Compound & System & Method & Association energy for EF = Ev + Eg/2 (isolated defects minus complex) [eV] & Association energy for n-type limit, EF = Ec (isolated defects minus complex) [eV] & Association energy for neutral pair from neutral constituents (isolated defects minus complex) [eV] \\
\hline
monoclinic hafnium oxide & N–In complex (N(O)–In(Hf)) & HSE06 hybrid DFT & -0.21 & -0.21 & 1.70 \\